We ran r²SCAN on SrVFeO4 in Cm, No. 8 and found that its max. atomic spin moment ms is 3.870 μB.
We ran r²SCAN on Ti2Nb3VN6 in Cm, No. 8 (remark: doubtful: it includes the strain energy of another functional's geometry) and found that its formation energy from the elements is -1.43 eV/atom.